When rhombohedral ordered PbSe0.375S0.125Te0.5 [R-3m] is calculated with PW91 (remark: doubtful: it includes the strain energy of another functional's geometry), the energy of mixing ΔE_mix (reference states: Pb2SeTe and Pb2STe, both in space group R-3m) is 1.953 meV per atom.